a shorted capacitor of tetragonal (P4mm) PbTiO3 (001) between Pt(001) electrodes, 17 cation planes thick, ending in PbO, fcc Pt strained to fit the film, abrupt single-domain model by r2SCAN+rVV10 (remark: the same calculation in HSE06 missed its lab check) => Φ_n (P pointing away from the interface) 1.31 eV, conduction-band offset from the electrode Fermi level (P toward the interface) 0.91 eV, p-type SBH (polarization away from the interface) 0.73 eV, φ_Bp at the interface where P points from the film into the electrode 1.14 eV
gas-phase reaction NbF5(NH3) → NbF5 + NH3 by a collision-limit estimate on r2SCAN-D4//PBE0-D3(BJ) (remark: not checked against measurements) => upper limit of log10 k∞ (k∞ in s⁻¹) at 200 °C 5.0, upper limit of log10 k∞ (k∞ in s⁻¹) at 300 °C 7.2, upper limit of log10 k∞ (k∞ in s⁻¹) at 400 °C 8.7
dissociative electron attachment to gas-phase Mg(OAc)2 producing Mg(OAc)⁻ and OAc by B2GP-PLYP-D3(BJ)//ωB97X-D3(BJ) (remark: not checked against measurements) => thermodynamic threshold energy at 0 K 4.68 eV
polar orthorhombic (Pca21) ZrO2 with Sr on 3.12% of the cation sites and compensating vacancies on 1.56% of the O sites, (111) thin film under -3% biaxial strain, one quasirandom Zr31SrO63 supercell by r2SCAN+rVV10 => ECN of Sr 6.3, mean interatomic distance from Sr to its bonded neighbors 2.422 Å, ECN of Zr 6.6, mean interatomic distance from Zr to its bonded neighbors 2.122 Å, ECN of O 3.3, mean interatomic distance from O to its bonded neighbors 2.123 Å